DFT results

- NbPo2 in R3m: r²SCAN+rVV10 DOS(E_F) (with SOC) 0.44 per eV per atom
- BiLaMgSn in Pmmm: r²SCAN+rVV10 DOS(E_F) (with SOC) 0.55 per eV per atom
- Au8Bi3Ca in R3m: r²SCAN DOS(E_F) (with SOC) 0.31 per eV per atom
- ZrTaCo2Ir2Zn2 in P-4m2: r²SCAN DOS(E_F) (with SOC) 0.29 per eV per atom, cohesive energy E_c including the spin-orbit interaction 5.24 eV/atom
- IrMg2Rh2Zn5 in P4/mbm: r²SCAN DOS(E_F) (with SOC) 0.45 per eV per atom, cohesive energy E_c including the spin-orbit interaction 3.10 eV/atom
- Hf3Ti2Ir3 in P63/mcm: r²SCAN DOS(E_F) (with SOC) 0.96 per eV per atom, cohesive energy E_c including the spin-orbit interaction 6.73 eV/atom
- AuCa3Zn8 in R3m: r²SCAN DOS(E_F) (with SOC) 0.37 per eV per atom
- MgPd15Sb4 in P4/mmm: r²SCAN DOS(E_F) (with SOC) 0.41 per eV per atom
- Au3BaSi in R3m: r²SCAN DOS(E_F) (with SOC) 0.29 per eV per atom
- Au4InSn3 in P2/c: r²SCAN DOS(E_F) (with SOC) 0.41 per eV per atom
- Al2Pt2Sc in P21/m: r²SCAN DOS(E_F) (with SOC) 0.29 per eV per atom, cohesive energy E_c including the spin-orbit interaction 5.40 eV/atom
- Pt19Sr5 in R-3m: r²SCAN DOS(E_F) (with SOC) 0.57 per eV per atom
- SrAu6Bi2 in Immm: r²SCAN DOS(E_F) (with SOC) 0.39 per eV per atom
- Am4O3Br4 in Pmm2: r²SCAN+rVV10 DOS(E_F) (with SOC) 0.92 per eV per atom
- Fe4Pd15Pt in P4/mmm: r²SCAN DOS(E_F) (with SOC) 0.67 per eV per atom
- Ca2IrCuN in P4/mmm: r²SCAN DOS(E_F) (with SOC) 0.36 per eV per atom, cohesive energy E_c including the spin-orbit interaction 4.36 eV/atom
- Pd5SnY6 in Cmmm: r²SCAN DOS(E_F) (with SOC) 0.61 per eV per atom
- Al3Cu2Hf2NiY in Amm2: r²SCAN DOS(E_F) (with SOC) 0.57 per eV per atom, cohesive energy E_c including the spin-orbit interaction 4.87 eV/atom
- Mg4Pt4Sc5 in I4/m: r²SCAN DOS(E_F) (with SOC) 0.70 per eV per atom, cohesive energy E_c including the spin-orbit interaction 4.52 eV/atom
- C6ScTa5 in C2/m: r²SCAN DOS(E_F) (with SOC) 0.26 per eV per atom, cohesive energy E_c including the spin-orbit interaction 8.05 eV/atom
- AlHfPd in P-62m: r²SCAN DOS(E_F) (with SOC) 0.26 per eV per atom
- Bi2FeZr6 in P-62m: r²SCAN DOS(E_F) (with SOC) 0.63 per eV per atom
- KO3PtSr in C2/m: r²SCAN DOS(E_F) (with SOC) 0.49 per eV per atom
- AsLa3Te2 in Immm: r²SCAN+rVV10 DOS(E_F) (with SOC) 0.49 per eV per atom